Relaxed structures from a DFT study of interstitial H in amorphous In-Ta oxide (In:Ta = 5:1)

They can include metastable forms and reference structures, such as a clean host or a free molecule. Learned potentials proposed many of the starting structures, and made any amorphous part.

A periodic cell (HIn50O100Ta10, charge +1), relaxed in r2SCAN:
161
Lattice="12.7483 0 0 0 12.7483 0 0 0 12.7483" pbc="T T T"
In 6.32 11.114 0.12
O 4.571 6.539 0.241
O 0.051 6.683 0.225
O 12.47 0.804 0.269
O 7.747 6.693 0.479
O 3.979 10.709 0.489
O 1.669 2.615 0.629
In 4.197 8.648 0.553
O 0.193 9.539 0.602
In 8.466 8.731 0.73
In 0.12 11.662 1.077
Ta 12.382 2.479 1.235
O 10.769 11.505 1.167
O 4.711 2.607 1.448
O 8.034 10.703 1.44
O 2.503 5.159 1.514
In 4.672 4.742 1.617
O 10.46 8.162 1.592
O 3.386 0.118 1.706
O 2.564 7.881 1.71
In 11.34 6.138 1.769
In 5.945 1.037 2.028
In 8.928 3.129 2.029
O 10.787 2.188 2.131
O 12.653 4.366 2.072
O 8.024 1.22 2.16
O 6.948 4.195 2.226
O 5.654 11.713 2.198
In 2.827 1.999 2.317
In 9.217 12.3 2.331
O 1.631 10.969 2.355
O 4.819 9.338 2.528
O 9.564 5.273 2.561
In 7.441 6.295 2.608
In 0.953 8.878 2.624
Ta 3.616 11.052 2.606
O 0.638 1.587 2.821
O 7.979 8.372 2.883
O 5.319 6.244 3.036
Ta 1.489 4.982 3.115
O 0.171 6.82 3.17
In 6.714 10.129 3.242
O 3.279 3.831 3.354
In 3.833 7.603 3.516
In 10.013 8.919 3.514
O 10.216 10.98 3.753
O 2.779 9.425 3.967
O 5.871 1.634 4.191
In 6.685 3.579 4.196
O 12.146 9.096 4.202
O 7.774 11.666 4.223
O 2.367 6.181 4.306
O 4.041 11.741 4.272
O 8.805 3.182 4.386
O 1.145 3.607 4.47
O 2.597 1.383 4.656
In 9.649 5.215 4.732
O 7.554 5.679 4.74
Ta 0.581 1.338 4.771
O 11.753 5.328 4.881
O 10.207 7.313 4.861
O 0.226 12.319 4.888
O 9.565 0.589 5
O 5.85 9.493 5.078
O 11.591 2.329 5.226
Ta 12.26 7.218 5.27
In 3.303 3.364 5.44
In 6.851 0.306 5.47
Ta 9.618 11.461 5.511
O 5.312 4.219 5.623
O 8.883 9.609 5.712
O 4.237 7.468 5.822
O 1.138 8.28 5.783
In 3.898 9.768 5.78
In 0.291 10.339 5.774
Ta 9.805 2.271 5.904
In 3.627 0.131 6.027
In 6.005 6.335 6.019
In 0.135 4.092 6.202
In 2.416 6.646 6.439
O 2.327 11.128 6.36
O 9.94 4.109 6.631
O 11.097 11.217 6.614
O 0.937 1.818 6.652
O 7.692 1.94 6.722
In 6.971 9.954 6.698
O 5.462 11.913 6.667
O 0.33 6.149 6.76
O 2.34 4.555 6.894
O 11.476 8.025 6.906
O 8.212 11.901 6.86
O 4.165 2.044 6.962
In 9.436 8.027 6.997
O 7.202 7.81 7.115
In 6.062 3.122 7.374
O 10.259 1.472 7.604
O 6.097 5.202 7.934
O 4.453 9.773 7.994
O 0.251 9.915 7.951
O 12.433 3.764 8.215
O 9.251 6.383 8.264
In 12.377 1.692 8.358
In 1.814 11.307 8.38
O 3.546 12.572 8.445
In 8.532 0.502 8.53
In 10.619 4.899 8.525
O 2.127 7.095 8.575
In 0.044 7.89 8.602
O 9.733 9.326 8.782
O 6.94 10.331 8.8
O 0.152 12.486 8.817
In 7.296 6.641 8.914
In 11.348 10.912 8.886
Ta 5.197 11.457 8.852
O 6.437 0.197 9.033
In 3.381 1.896 8.992
In 1.426 5.013 8.979
O 5.591 2.8 9.385
O 3.162 3.969 9.518
O 12.242 6.003 9.48
In 3.547 8.353 9.545
O 9.522 11.714 9.607
O 2.452 10.074 9.825
O 5.042 6.956 9.917
O 1.393 1.93 9.986
In 5.053 4.769 9.986
Ta 8.382 9.858 10.041
O 11.285 1.604 10.247
O 8.322 1.887 10.188
O 10.065 4.245 10.417
O 7.617 8.147 10.372
O 12.55 8.624 10.557
O 4.874 11.348 10.642
O 7.031 5.408 10.708
In 6.254 1.358 10.786
In 0.221 0.396 10.986
O 11.872 11.295 11.027
O 3.898 1.474 11.066
O 1.44 5.016 11.245
Ta 9.857 2.315 11.313
O 7.835 11.153 11.366
In 12.053 5.215 11.479
In 1.27 9.82 11.492
In 2.455 3.151 11.557
O 2.799 8.231 11.644
In 6.193 7.118 11.773
O 9.641 9.381 11.759
In 8.75 5.301 11.883
In 9.998 11.612 11.946
O 4.457 4.07 12.035
O 1.619 11.88 12.022
O 10.455 6.32 12.328
In 11.444 8.333 12.319
In 3.617 12.531 12.26
O 9.608 0.851 12.386
H 4.818 3.226 12.375
O 11.641 3.323 12.399
O 5.909 0.422 12.593
O 8.85 3.411 12.681
In 2.131 6.529 12.721
O 6.272 8.998 12.742

A periodic cell (HIn50O100Ta10, charge +1), relaxed in HSE06:
161
Lattice="12.7483 0 0 0 12.7483 0 0 0 12.7483" pbc="T T T"
In 6.318 11.112 0.141
O 4.587 6.549 0.23
O 0.053 6.68 0.229
O 12.519 0.798 0.286
O 7.754 6.695 0.476
O 4.011 10.712 0.48
O 1.69 2.635 0.623
In 4.204 8.648 0.551
O 0.186 9.532 0.596
In 8.458 8.727 0.735
In 0.115 11.64 1.061
Ta 12.409 2.49 1.224
O 10.761 11.521 1.167
O 4.735 2.615 1.478
O 2.528 5.173 1.52
O 8.015 10.69 1.452
In 4.674 4.748 1.599
O 10.455 8.15 1.588
O 3.369 0.113 1.686
O 2.573 7.89 1.706
In 11.356 6.133 1.776
In 5.977 1.044 2.023
In 8.943 3.128 2.027
O 8.055 1.206 2.135
O 10.815 2.243 2.11
O 12.686 4.377 2.065
O 6.983 4.189 2.242
O 5.649 11.729 2.213
In 2.839 1.998 2.299
O 1.639 10.95 2.329
In 9.201 12.265 2.343
O 4.827 9.349 2.523
O 9.579 5.285 2.571
In 7.449 6.288 2.606
In 0.971 8.874 2.634
Ta 3.62 11.062 2.599
O 0.659 1.62 2.827
O 7.979 8.369 2.885
O 5.325 6.241 2.995
Ta 1.511 4.978 3.118
O 0.171 6.816 3.186
In 6.709 10.128 3.253
O 3.255 3.814 3.362
In 3.851 7.6 3.502
In 10.022 8.9 3.502
O 10.18 10.95 3.765
O 2.798 9.412 3.959
O 5.921 1.627 4.175
In 6.702 3.572 4.2
O 12.155 9.099 4.2
O 7.765 11.662 4.229
O 2.386 6.192 4.284
O 3.995 11.754 4.264
O 8.813 3.186 4.395
O 1.133 3.63 4.485
O 2.59 1.4 4.691
In 9.638 5.221 4.74
O 7.547 5.68 4.739
Ta 0.579 1.356 4.772
O 11.718 5.343 4.906
O 10.207 7.333 4.873
O 0.239 12.339 4.895
O 9.551 0.58 5.023
O 5.835 9.547 5.098
O 11.574 2.325 5.216
Ta 12.254 7.224 5.275
In 6.846 0.303 5.479
In 3.298 3.369 5.455
Ta 9.584 11.451 5.519
O 5.325 4.195 5.624
O 4.255 7.451 5.806
O 1.127 8.292 5.788
O 8.86 9.606 5.765
In 3.88 9.769 5.771
In 0.274 10.35 5.777
Ta 9.804 2.269 5.908
In 3.601 0.131 6.038
In 6.007 6.303 6.042
In 0.118 4.101 6.199
In 2.418 6.657 6.415
O 2.315 11.115 6.37
O 0.902 1.842 6.648
O 9.936 4.099 6.643
O 11.076 11.213 6.598
O 7.674 1.942 6.729
O 0.358 6.144 6.716
In 6.959 9.912 6.723
O 5.435 11.961 6.67
O 2.365 4.579 6.893
O 11.48 7.983 6.932
O 8.189 11.905 6.861
O 4.149 2.052 6.984
In 9.448 8.031 7.023
O 7.199 7.78 7.122
In 6.047 3.107 7.386
O 10.252 1.472 7.604
O 6.105 5.186 7.944
O 4.458 9.777 7.98
O 0.211 9.929 7.953
O 12.442 3.775 8.209
O 9.256 6.377 8.263
In 12.375 1.703 8.361
In 1.796 11.297 8.385
O 3.517 12.571 8.435
In 8.523 0.506 8.524
In 10.627 4.901 8.528
O 2.121 7.1 8.557
In 0.051 7.907 8.62
O 9.725 9.329 8.798
O 6.929 10.334 8.802
Ta 5.186 11.467 8.823
O 0.15 12.495 8.815
In 7.311 6.622 8.917
In 11.328 10.941 8.882
O 6.435 0.194 9.039
In 3.379 1.887 9.011
In 1.442 5.025 8.964
O 5.597 2.8 9.403
O 3.162 3.964 9.521
O 12.258 6.002 9.471
In 3.547 8.334 9.54
O 9.494 11.709 9.592
O 2.412 10.016 9.788
O 5.027 6.939 9.927
O 1.4 1.919 10
In 5.055 4.762 9.995
Ta 8.373 9.862 10.044
O 11.297 1.621 10.24
O 8.325 1.876 10.197
O 7.603 8.153 10.35
O 10.064 4.247 10.408
O 12.547 8.617 10.575
O 4.822 11.368 10.597
O 7.04 5.42 10.716
In 6.253 1.342 10.783
In 0.21 0.394 10.988
O 11.836 11.321 11.012
O 3.894 1.469 11.076
O 1.452 5.03 11.24
Ta 9.864 2.324 11.299
O 7.834 11.14 11.381
In 2.446 3.159 11.545
In 12.072 5.224 11.475
In 1.279 9.792 11.491
O 2.804 8.227 11.652
In 6.201 7.122 11.768
O 9.63 9.373 11.769
In 8.761 5.302 11.888
O 4.453 4.063 12.038
In 9.986 11.61 11.952
O 1.615 11.849 11.986
In 3.605 12.515 12.243
O 10.469 6.311 12.317
In 11.435 8.325 12.324
O 9.644 0.856 12.356
H 4.804 3.219 12.372
O 11.682 3.328 12.384
O 5.918 0.411 12.585
O 8.881 3.418 12.679
In 2.13 6.532 12.73
O 6.272 8.999 12.732

A periodic cell (HIn50O100Ta10, charge -1), relaxed in r2SCAN:
161
Lattice="12.7483 0 0 0 12.7483 0 0 0 12.7483" pbc="T T T"
O 4.632 6.582 0.012
In 6.39 11.149 0.033
O 0.101 6.723 0.215
O 12.701 1.004 0.285
O 7.728 6.752 0.447
In 4.219 8.638 0.458
O 3.856 10.663 0.471
O 0.221 9.669 0.608
In 8.5 8.777 0.713
In 4.949 4.712 0.998
O 10.871 11.624 1.226
In 0.195 11.881 1.23
Ta 12.369 2.528 1.432
O 2.785 5.024 1.415
O 8.117 10.774 1.386
O 2.558 7.843 1.615
O 10.464 8.256 1.571
O 3.458 0.054 1.666
O 4.863 2.658 1.783
In 11.318 6.207 1.807
In 6.063 0.921 2
O 1.529 2.786 1.964
O 12.668 4.544 2.046
O 6.956 4.239 2.14
O 5.679 11.6 2.101
O 8.09 1.23 2.179
In 8.851 3.218 2.153
O 10.761 2.411 2.288
O 1.667 10.999 2.416
In 9.273 12.319 2.389
O 9.487 5.391 2.524
O 4.863 9.212 2.466
In 7.412 6.335 2.592
In 0.946 8.941 2.578
Ta 3.65 10.923 2.558
In 3.145 1.756 2.685
O 5.248 6.022 2.844
O 7.999 8.434 2.839
O 0.076 0.966 2.928
Ta 1.674 4.592 2.935
O 12.701 7.16 3.139
In 6.722 10.11 3.243
In 3.775 7.414 3.369
In 10.045 8.984 3.507
O 3.396 3.628 3.729
In 5.612 3.676 3.692
O 2.818 9.322 3.847
O 10.198 11.035 3.81
O 5.729 1.541 4.132
O 2.247 6.006 4.096
O 4.111 11.652 4.204
O 7.731 11.685 4.219
O 12.103 9.228 4.298
O 8.878 3.27 4.42
O 1.005 3.445 4.487
O 2.462 1.13 4.613
O 11.61 5.397 4.584
In 9.517 5.308 4.721
O 7.565 6.015 4.69
Ta 0.431 1.159 4.783
O 10.188 7.418 4.911
O 9.529 0.616 4.991
Ta 12.251 7.226 5.127
O 5.845 9.436 5.061
O 11.549 2.186 5.346
O 0.167 12.202 5.25
In 6.845 0.359 5.447
O 5.336 4.334 5.6
Ta 9.582 11.483 5.593
In 2.833 3.143 5.727
O 4.197 7.39 5.672
O 1.191 8.219 5.69
In 3.869 9.604 5.713
O 8.825 9.668 5.749
Ta 9.646 2.287 5.903
In 0.255 10.217 5.902
In 12.435 4.071 5.997
In 6.04 6.381 6.021
In 3.67 12.738 5.98
In 2.375 6.555 6.309
O 2.399 10.997 6.355
O 0.313 6.01 6.487
O 1.09 1.847 6.65
O 10.121 4.158 6.589
O 7.713 1.982 6.7
In 6.898 9.973 6.709
O 10.994 11.185 6.739
O 5.537 11.909 6.66
O 4.173 1.953 6.861
O 11.584 8.022 6.909
O 8.203 12.009 6.886
In 9.525 8.1 6.98
O 2.542 4.645 7.072
O 7.254 7.865 7.131
In 6.057 3.21 7.185
O 10.221 1.56 7.666
O 6.203 5.256 7.897
O 4.569 9.755 7.985
O 0.299 9.926 8.007
O 12.474 3.803 8.12
O 9.359 6.408 8.208
In 12.442 1.733 8.313
In 1.852 11.337 8.368
O 3.612 12.517 8.41
O 2.099 7.114 8.493
In 8.548 0.565 8.605
In 10.687 4.904 8.561
In 0.061 7.902 8.65
O 9.837 9.346 8.805
O 7.024 10.384 8.801
O 0.177 12.51 8.78
In 3.418 1.882 8.888
In 1.47 4.962 8.948
In 7.417 6.676 8.869
In 11.406 10.966 8.942
Ta 5.254 11.468 8.908
O 6.464 0.209 9.127
O 5.647 2.84 9.178
O 3.233 3.957 9.542
O 12.327 5.996 9.511
In 3.544 8.353 9.486
O 9.562 11.75 9.604
O 1.454 1.935 9.823
O 5.1 7.004 9.817
O 2.51 10.116 9.823
In 5.163 4.798 9.896
Ta 8.472 9.93 10.019
O 11.351 1.702 10.271
O 8.348 1.947 10.29
O 7.72 8.201 10.328
O 10.163 4.296 10.479
O 7.159 5.48 10.65
O 12.577 8.721 10.568
O 4.976 11.235 10.698
O 4.058 1.313 10.831
In 6.207 1.582 10.804
In 0.299 0.509 10.981
O 11.915 11.418 11.042
O 1.509 4.953 11.288
Ta 9.924 2.361 11.385
O 7.934 11.207 11.363
In 2.788 3.171 11.52
In 12.112 5.201 11.539
In 1.33 9.899 11.522
In 6.283 7.224 11.629
O 2.786 8.22 11.585
O 4.842 3.903 11.817
O 9.713 9.429 11.76
In 8.794 5.333 11.938
In 10.069 11.629 12.018
O 1.667 11.961 11.998
In 3.665 12.554 12.233
In 11.515 8.38 12.344
O 9.734 0.883 12.439
O 10.503 6.358 12.365
O 11.682 3.342 12.53
O 5.922 0.465 12.6
H 2.282 2.055 12.716
O 8.896 3.445 12.74
In 2.163 6.493 12.695
O 6.297 9.056 12.684

A periodic cell (HIn50O100Ta10, charge -1), relaxed in HSE06:
161
Lattice="12.7483 0 0 0 12.7483 0 0 0 12.7483" pbc="T T T"
O 4.66 6.618 0.04
In 6.389 11.145 0.061
O 0.102 6.711 0.227
O 12.729 0.977 0.3
O 7.744 6.754 0.446
In 4.229 8.652 0.453
O 3.927 10.684 0.456
O 0.215 9.656 0.59
In 8.49 8.78 0.721
In 4.937 4.738 1.022
O 10.862 11.622 1.23
In 0.187 11.839 1.186
Ta 12.403 2.521 1.431
O 2.79 5.034 1.412
O 8.104 10.771 1.403
O 3.449 0.056 1.648
O 2.57 7.856 1.603
O 10.451 8.24 1.558
O 4.872 2.658 1.8
In 11.338 6.19 1.817
In 6.093 0.933 1.991
O 1.568 2.776 1.965
O 12.707 4.536 2.066
O 5.683 11.626 2.134
O 8.119 1.22 2.167
O 10.786 2.452 2.249
In 8.867 3.219 2.154
O 6.966 4.233 2.166
O 1.676 10.983 2.363
In 9.268 12.294 2.405
O 9.496 5.402 2.52
O 4.863 9.24 2.459
Ta 3.659 10.943 2.545
In 7.419 6.334 2.59
In 0.963 8.937 2.566
In 3.167 1.74 2.703
O 5.258 6.037 2.831
O 7.996 8.443 2.841
O 0.076 1.017 2.949
Ta 1.712 4.567 2.941
O 12.665 7.208 3.14
In 3.785 7.418 3.346
In 6.722 10.117 3.26
In 10.066 8.966 3.481
In 5.625 3.642 3.701
O 3.406 3.617 3.761
O 2.815 9.315 3.822
O 10.134 10.995 3.831
O 5.753 1.526 4.118
O 2.25 6.02 4.052
O 4.056 11.658 4.201
O 12.098 9.245 4.323
O 7.714 11.684 4.255
O 8.925 3.277 4.409
O 1.004 3.455 4.506
O 2.465 1.136 4.618
O 11.577 5.442 4.569
In 9.504 5.321 4.718
O 7.569 6.036 4.683
Ta 0.429 1.169 4.796
O 10.175 7.459 4.933
O 9.548 0.612 4.995
Ta 12.238 7.256 5.133
O 5.806 9.476 5.062
O 0.172 12.208 5.241
O 11.557 2.183 5.372
In 6.827 0.359 5.469
O 5.404 4.314 5.598
O 4.202 7.383 5.649
Ta 9.525 11.47 5.618
O 1.182 8.237 5.698
In 3.83 9.604 5.678
In 2.798 3.131 5.759
Ta 9.633 2.275 5.902
O 8.761 9.681 5.865
In 0.237 10.24 5.909
In 12.382 4.095 5.959
In 6.034 6.34 6.023
In 3.646 12.739 5.994
In 2.373 6.566 6.274
O 0.339 6.003 6.42
O 2.397 10.99 6.372
O 10.128 4.164 6.581
O 1.113 1.819 6.655
O 7.701 2.022 6.663
O 10.963 11.184 6.729
O 5.512 11.939 6.666
In 6.821 9.874 6.753
O 4.156 1.962 6.888
O 11.58 7.966 6.941
O 8.203 12.087 6.897
In 9.528 8.099 7.011
O 2.583 4.677 7.061
O 7.224 7.803 7.138
In 6.043 3.202 7.216
O 10.211 1.586 7.671
O 6.18 5.241 7.921
O 4.606 9.749 7.974
O 0.262 9.933 8.004
O 12.492 3.812 8.08
O 9.357 6.396 8.214
In 12.469 1.747 8.312
In 1.832 11.332 8.375
O 3.592 12.509 8.416
O 2.092 7.119 8.478
In 8.573 0.57 8.62
In 10.698 4.898 8.555
In 0.069 7.909 8.665
O 9.836 9.342 8.829
O 7.034 10.392 8.794
O 0.162 12.507 8.766
In 3.412 1.864 8.919
In 1.485 4.974 8.914
In 7.421 6.639 8.876
In 11.386 10.987 8.93
Ta 5.258 11.478 8.877
O 6.479 0.207 9.115
O 5.659 2.84 9.213
O 3.221 3.941 9.535
O 12.342 5.981 9.497
In 3.548 8.33 9.483
O 9.549 11.739 9.609
O 1.449 1.898 9.804
O 5.081 6.986 9.845
O 2.475 10.058 9.779
In 5.151 4.791 9.912
Ta 8.466 9.924 10.028
O 11.369 1.714 10.262
O 8.363 1.934 10.302
O 7.699 8.201 10.302
O 10.172 4.289 10.465
O 12.577 8.693 10.585
O 7.165 5.485 10.668
O 4.943 11.26 10.65
In 6.225 1.524 10.786
O 4.074 1.326 10.858
In 0.293 0.507 10.981
O 11.899 11.429 11.033
O 1.526 4.991 11.277
Ta 9.946 2.367 11.379
O 7.931 11.187 11.379
In 2.783 3.214 11.528
In 12.135 5.199 11.532
In 1.327 9.873 11.501
In 6.292 7.223 11.634
O 2.794 8.227 11.593
O 4.776 3.979 11.842
O 9.704 9.418 11.769
In 8.809 5.332 11.94
In 10.066 11.621 12.02
O 1.675 11.93 11.953
In 3.66 12.548 12.216
In 11.505 8.359 12.347
O 9.771 0.88 12.408
O 10.523 6.338 12.352
O 11.738 3.334 12.517
O 5.945 0.452 12.598
H 2.198 2.078 12.654
O 8.934 3.453 12.739
In 2.163 6.508 12.701
O 6.31 9.059 12.676

A periodic cell (HIn50O100Ta10, charge +1), relaxed in r2SCAN:
161
Lattice="12.7483 0 0 0 12.7483 0 0 0 12.7483" pbc="T T T"
O 6.288 9.034 -0.001
In 6.349 11.132 0.111
O 4.585 6.612 0.155
O 0.048 6.682 0.239
O 12.473 0.804 0.272
H 4.768 2.495 0.479
O 7.748 6.715 0.47
In 4.194 8.661 0.538
O 3.94 10.701 0.521
O 0.201 9.537 0.603
O 1.69 2.591 0.664
In 8.48 8.749 0.738
In 0.138 11.66 1.078
Ta 12.38 2.477 1.233
O 10.795 11.494 1.167
In 4.71 4.8 1.397
O 4.755 2.55 1.453
O 2.547 5.168 1.488
O 8.057 10.72 1.452
O 10.468 8.161 1.602
O 3.439 0.117 1.73
O 2.562 7.878 1.699
In 11.347 6.132 1.787
In 8.922 3.133 2.041
In 5.994 0.925 2.113
O 10.786 2.201 2.137
O 12.68 4.362 2.067
O 8.048 1.207 2.175
O 6.932 4.18 2.188
O 5.659 11.64 2.196
In 9.258 12.303 2.326
In 2.746 1.914 2.389
O 1.633 10.974 2.374
O 4.826 9.303 2.536
O 9.554 5.275 2.561
In 7.429 6.296 2.583
In 0.951 8.867 2.62
Ta 3.615 11.008 2.625
O 0.592 1.544 2.842
O 5.303 6.213 2.929
O 7.983 8.372 2.884
Ta 1.538 4.944 3.087
O 0.182 6.807 3.188
O 3.284 3.746 3.311
In 6.726 10.106 3.265
In 3.838 7.572 3.493
In 10.014 8.929 3.518
O 10.2 10.992 3.767
O 2.787 9.413 3.958
O 5.854 1.637 4.17
In 6.635 3.615 4.168
O 12.139 9.096 4.194
O 7.741 11.676 4.25
O 2.403 6.132 4.29
O 4.056 11.737 4.274
O 8.761 3.193 4.392
O 1.143 3.594 4.464
O 2.562 1.354 4.67
In 9.612 5.226 4.737
O 7.516 5.697 4.713
Ta 0.534 1.323 4.801
O 11.713 5.322 4.886
O 10.192 7.32 4.864
O 0.193 12.304 4.921
O 9.54 0.601 5.012
O 5.844 9.486 5.094
O 11.559 2.335 5.244
Ta 12.246 7.207 5.258
In 3.281 3.35 5.433
In 6.839 0.326 5.498
Ta 9.594 11.473 5.528
O 5.275 4.221 5.61
O 8.865 9.622 5.72
O 4.227 7.459 5.804
O 1.139 8.267 5.762
In 3.888 9.742 5.786
In 0.275 10.319 5.783
Ta 9.762 2.285 5.921
In 3.623 0.118 6.035
In 6.004 6.347 6.041
In 0.119 4.092 6.189
In 2.408 6.63 6.43
O 2.328 11.116 6.358
O 9.897 4.122 6.637
O 11.076 11.218 6.624
O 0.915 1.812 6.663
O 7.658 1.955 6.734
O 0.318 6.146 6.74
In 6.952 9.968 6.717
O 5.463 11.928 6.689
O 2.317 4.543 6.888
O 11.478 8.038 6.898
O 8.204 11.918 6.887
O 4.148 2.038 6.964
In 9.436 8.044 7.005
O 7.206 7.828 7.123
In 6.029 3.158 7.39
O 10.224 1.49 7.62
O 6.115 5.218 7.9
O 4.467 9.781 7.998
O 0.251 9.918 7.951
O 12.414 3.768 8.204
O 9.255 6.402 8.276
In 12.354 1.702 8.371
In 1.811 11.314 8.376
In 10.608 4.905 8.528
O 3.543 12.574 8.472
In 8.503 0.514 8.562
O 2.118 7.094 8.564
In 0.037 7.887 8.6
O 9.745 9.347 8.782
O 6.944 10.358 8.818
O 0.155 12.501 8.813
In 7.285 6.633 8.91
In 11.351 10.931 8.88
Ta 5.189 11.468 8.886
In 3.367 1.909 9.008
In 1.423 4.999 8.991
O 6.41 0.215 9.085
O 5.574 2.836 9.399
O 3.162 3.977 9.517
O 12.243 6 9.477
In 3.543 8.349 9.539
O 9.53 11.732 9.614
O 2.459 10.086 9.82
O 5.059 6.969 9.893
O 1.4 1.951 10.012
Ta 8.396 9.88 10.04
O 8.304 1.897 10.22
In 5.025 4.766 10.152
O 11.277 1.604 10.257
O 10.071 4.246 10.426
O 7.638 8.164 10.353
O 12.539 8.617 10.556
O 7.045 5.43 10.713
O 4.887 11.321 10.684
In 6.209 1.425 10.827
In 0.238 0.417 10.989
O 11.892 11.304 11.019
O 3.906 1.435 11.076
Ta 9.849 2.317 11.326
O 1.429 5.01 11.255
O 7.859 11.172 11.372
In 12.05 5.211 11.48
In 1.253 9.826 11.474
In 2.542 3.19 11.615
O 2.777 8.244 11.629
In 6.229 7.185 11.733
O 9.652 9.389 11.763
In 8.751 5.305 11.891
In 10.022 11.619 11.946
O 1.613 11.878 12.033
O 4.462 4.057 12.082
O 10.458 6.316 12.34
In 11.446 8.326 12.328
In 3.611 12.498 12.263
O 9.62 0.852 12.406
O 11.639 3.32 12.408
O 5.915 0.448 12.643
O 8.853 3.415 12.693
In 2.121 6.539 12.698

A periodic cell (HIn50O100Ta10, charge +1), relaxed in HSE06:
161
Lattice="12.7483 0 0 0 12.7483 0 0 0 12.7483" pbc="T T T"
O 4.606 6.626 0.138
In 6.342 11.129 0.131
O 0.046 6.677 0.244
O 12.525 0.798 0.292
H 4.764 2.495 0.504
O 7.756 6.718 0.466
In 4.202 8.662 0.533
O 3.987 10.707 0.506
O 0.19 9.525 0.593
O 1.712 2.61 0.67
In 8.47 8.746 0.744
In 0.133 11.634 1.056
Ta 12.408 2.488 1.224
O 10.788 11.508 1.165
In 4.718 4.817 1.367
O 4.772 2.548 1.475
O 2.575 5.183 1.497
O 8.037 10.709 1.463
O 10.457 8.15 1.598
O 3.401 0.103 1.705
O 2.572 7.888 1.691
In 11.365 6.129 1.796
In 8.941 3.135 2.038
In 6.04 0.936 2.103
O 10.817 2.258 2.119
O 12.716 4.372 2.066
O 8.09 1.195 2.154
O 6.965 4.173 2.203
O 5.652 11.665 2.217
O 1.637 10.946 2.343
In 9.246 12.265 2.339
In 2.751 1.9 2.388
O 4.833 9.316 2.528
O 9.57 5.288 2.568
In 7.437 6.29 2.579
In 0.964 8.862 2.628
Ta 3.617 11.019 2.617
O 0.609 1.576 2.855
O 5.309 6.214 2.888
O 7.979 8.373 2.887
Ta 1.567 4.929 3.093
O 0.172 6.821 3.201
O 3.25 3.724 3.325
In 6.719 10.111 3.275
In 3.854 7.57 3.473
In 10.021 8.911 3.507
O 10.165 10.962 3.78
O 2.804 9.399 3.946
O 5.906 1.63 4.151
In 6.655 3.605 4.174
O 12.144 9.104 4.199
O 2.414 6.145 4.266
O 4.003 11.748 4.264
O 7.736 11.674 4.256
O 8.773 3.2 4.399
O 1.133 3.613 4.492
O 2.558 1.369 4.698
In 9.604 5.233 4.741
O 7.51 5.696 4.708
Ta 0.53 1.339 4.809
O 11.684 5.341 4.897
O 10.19 7.34 4.876
O 0.203 12.322 4.93
O 9.533 0.595 5.035
O 5.826 9.542 5.11
O 11.547 2.33 5.247
Ta 12.241 7.217 5.258
In 6.834 0.324 5.506
In 3.271 3.352 5.458
Ta 9.561 11.465 5.539
O 5.283 4.193 5.604
O 4.242 7.443 5.783
O 1.13 8.28 5.766
O 8.843 9.623 5.776
In 3.869 9.743 5.774
In 0.257 10.331 5.788
Ta 9.758 2.284 5.929
In 3.595 0.117 6.048
In 6.004 6.317 6.052
In 0.092 4.106 6.186
In 2.408 6.642 6.406
O 2.318 11.104 6.37
O 9.902 4.116 6.646
O 11.053 11.219 6.614
O 0.892 1.821 6.665
O 7.642 1.964 6.732
O 0.343 6.143 6.692
In 6.938 9.925 6.741
O 5.436 11.977 6.691
O 2.341 4.569 6.894
O 11.48 7.997 6.923
O 8.181 11.929 6.888
O 4.13 2.045 6.989
In 9.446 8.048 7.032
O 7.203 7.798 7.124
In 6.014 3.146 7.402
O 10.214 1.494 7.625
O 6.134 5.203 7.893
O 4.475 9.785 7.984
O 0.212 9.932 7.952
O 12.424 3.775 8.195
O 9.261 6.397 8.278
In 12.353 1.71 8.372
In 1.793 11.304 8.382
In 10.617 4.908 8.531
O 2.112 7.098 8.546
O 3.515 12.571 8.465
In 8.494 0.518 8.56
In 0.044 7.902 8.613
O 9.738 9.35 8.8
O 6.936 10.363 8.816
O 0.151 12.508 8.814
In 7.296 6.611 8.906
In 11.331 10.956 8.879
Ta 5.18 11.478 8.855
In 3.362 1.899 9.03
In 1.444 5.009 8.977
O 6.409 0.215 9.088
O 5.584 2.842 9.418
O 3.162 3.969 9.531
O 12.264 5.995 9.467
In 3.544 8.327 9.533
O 9.502 11.726 9.602
O 2.416 10.023 9.781
O 5.045 6.947 9.898
O 1.41 1.937 10.036
Ta 8.387 9.883 10.044
O 11.291 1.622 10.249
O 8.309 1.887 10.228
In 5.027 4.756 10.174
O 7.621 8.169 10.325
O 10.074 4.247 10.417
O 12.532 8.609 10.569
O 4.837 11.338 10.635
O 7.054 5.441 10.719
In 6.205 1.406 10.823
In 0.225 0.414 10.992
O 11.855 11.328 11.008
O 3.911 1.428 11.087
Ta 9.857 2.325 11.312
O 1.442 5.024 11.255
O 7.856 11.159 11.386
In 12.068 5.217 11.475
In 1.259 9.794 11.47
In 2.537 3.195 11.614
O 2.78 8.236 11.635
In 6.24 7.193 11.722
O 9.637 9.381 11.772
In 8.762 5.307 11.893
In 10.007 11.617 11.951
O 1.608 11.842 11.996
O 4.457 4.052 12.092
In 3.595 12.482 12.245
O 10.471 6.309 12.321
In 11.434 8.318 12.329
O 9.658 0.858 12.376
O 11.681 3.325 12.396
O 5.93 0.438 12.638
O 8.885 3.424 12.69
In 2.114 6.543 12.711
O 6.29 9.036 12.736
